Computed values

Q: What does r²SCAN with HSE06 band edges give for tin replacing tungsten in monoclinic WO3 (tungsten trioxide) (P2_1/c) (at the chemical potential limit most favorable to the defect)?
A: The formation energy with Fermi level in mid gap is 3.16 eV.

Task: estimate the r²SCAN with HSE06 band edges result for beryllium replacing boron in hexagonal Ba3(BO3)P (P6_3/mmc) (at the chemical potential limit most favorable to the defect).
Answer: formation energy with Fermi level in mid gap 0.15 eV